Calculated properties

crystal & space group & case & theory & result \\
\hline
NdNiSn & Pnma, #62 & - & DFT (r2SCAN) & V$_{zz}$ at the Ni nucleus -1.94 ×10²¹ V/m²; asymmetry parameter η of the Ni EFG tensor 0.60; Ni quadrupolar coupling magnitude 7.59 MHz; max. NQR freq. (Ni) 4.02 MHz; V$_{zz}$ at the Sn nucleus 6.33 ×10²¹ V/m²; asymmetry parameter η of the Sn EFG tensor 0.32 \\
La3Rh7Sn2 & R-3m & - & DFT (r2SCAN) & V/N 19.4 A^3/atom \\
Ba$_6$Pd$_2$Ge & Fmmm, #69 & - & r2SCAN+rVV10 & ⟨V$_{Bader}$⟩(Ba) 41.0 Å3; ⟨V$_{Bader}$⟩(Pd) 38.7 Å3; ⟨V$_{Bader}$⟩(Ge) 41.7 Å3 \\
Li$_3$Pb & Fm$\bar{3}$m, #225 & - & DFT (r2SCAN) & absorption cross section per unit volume of a small sphere in water from 400 to 700 nm 22 μm²/μm³; absorption cross section per unit volume of a small sphere in water from 700 to 1350 nm 8.2 μm²/μm³ \\
BaCe(PO$_4$)$_2$ & C2/c, #15 & - & r2SCAN shifted to the HSE06 gap & direct absorption edge (α = 1 μm⁻¹) 3.19 eV; theoretical onset energy in excess of the band gap E$_g$ 0.08 eV; direct absorption edge (α = 10 μm⁻¹) 3.35 eV; α$_{dir}$(589 nm) 0.00 per μm; η$_{max}$ of an ideal 0.5 μm thick solar cell (direct transitions only) 2.9 % \\
Mg$_2$RuGa$_3$ & P6$_3$/mmc, #194 & - & DFT (r2SCAN) & unscreened free-carrier plasma energy ħω_p 4.21 eV; lowest of the three principal unscreened plasma energies 3.64 eV; position of the lowest plasmon resonance 15.35 eV; solar absorptance at zero transmittance 43 %; T$_{vis}$ of a 10 nm film 22 %; energy width ΔE of the hyperbolic window 0.00 eV \\
C$_9$H$_3$N$_3$ & C2/c, #15 & - & r2SCAN+rVV10 & E(VB) − E(VB−1) 0.00 eV \\
La$_2$NiIrGe$_4$ & Amm2, #38 & Ir-193 Moessbauer spectrometry & DFT (r2SCAN) & δ$_{IS}$ (Ir, rel. to Ir metal) 0.31 mm/s \\